First-principles data

1. C12H14Ru in P212121, at 3 GPa: r2SCAN+D3(BJ) minimum optical phonon frequency ω_min at the Γ point (imaginary modes negative) 47.93 1/cm
2. LaSc2ZnN (lanthanum scandium zinc nitride) in P4/mmm: HSE06 hybrid DFT minimum optical phonon frequency ω_min at the Γ point (imaginary modes negative) 35.23 1/cm
3. intermetallic NiAg8 in I4/mmm: DFT (PBEsol) minimum optical phonon frequency ω_min at the Γ point (imaginary modes negative) 89.31 1/cm, spectral reflectance at 589 nm 81.70 %, optical constant n at 589 nm 0.949, extinction coefficient at 589 nm 4.116, extinction coefficient at 193 nm 1.417
4. La2YBiSb (lanthanum yttrium bismuth antimonide) in Pmc21: PET-MAD-S 1.6 (machine-learned potential) minimum optical phonon frequency ω_min at the Γ point (imaginary modes negative) 57.34 1/cm
5. LaAsO3 in R3m: DFT (PBEsol) minimum optical phonon frequency ω_min at the Γ point (imaginary modes negative) 110.9 1/cm, direction-averaged optical dielectric constant 3.461, long-wavelength refractive index n_∞ averaged over polarisation directions 1.861, Δn (n_e − n_o) -0.086
6. Zr4AlCdC2 (zirconium aluminum cadmium carbide) in P-6m2: PET-MAD-S 1.6 (machine-learned potential) minimum optical phonon frequency ω_min at the Γ point (imaginary modes negative) 52.95 1/cm
7. MgCu5S3Te3 in P3m1: MACE-MPA-0 (machine-learned potential) minimum optical phonon frequency ω_min at the Γ point (imaginary modes negative) 17.83 1/cm
8. C6H12N4O8Ge in P-1: HSE06+D3(BJ) (remark: doubtful: the cell isn't fully relaxed) minimum optical phonon frequency ω_min at the Γ point (imaginary modes negative) 28.49 1/cm
9. Cu2ZrTe3 (copper zirconium telluride) in P21/m: rVV10 minimum optical phonon frequency ω_min at the Γ point (imaginary modes negative) 36.96 1/cm
10. MgO4 (magnesium oxide) in P2/m: DFT (PBEsol) minimum optical phonon frequency ω_min at the Γ point (imaginary modes negative) 49.23 1/cm
11. intermetallic YbAg2 in Fd-3m: PET-OMat-S (machine-learned potential) minimum optical phonon frequency ω_min at the Γ point (imaginary modes negative) 23.41 1/cm
12. Na2InGaTe4 (sodium indium gallium telluride) in Amm2: MACE-MPA-0 (machine-learned potential) minimum optical phonon frequency ω_min at the Γ point (imaginary modes negative) 26.19 1/cm
13. FePdP (iron palladium phosphide) in P4/nmm: DFT (PBEsol) minimum optical phonon frequency ω_min at the Γ point (imaginary modes negative) 77.88 1/cm, spectral reflectance at 589 nm 51.73 %, optical constant n at 193 nm 2.036, extinction coefficient at 193 nm 1.550
14. AsGaCl6 in R-3: DFT (PBEsol) (remark: doubtful: two programs disagree under PBEsol) minimum optical phonon frequency ω_min at the Γ point (imaginary modes negative) 44.22 1/cm
15. InHgGaF6 (indium mercury gallium fluoride) in P312: PET-MAD-S 1.6 (machine-learned potential) minimum optical phonon frequency ω_min at the Γ point (imaginary modes negative) 27.98 1/cm
16. C6H10N2O4 in Ibam, at 3 GPa: HSE06+D3(BJ) minimum optical phonon frequency ω_min at the Γ point (imaginary modes negative) 81.07 1/cm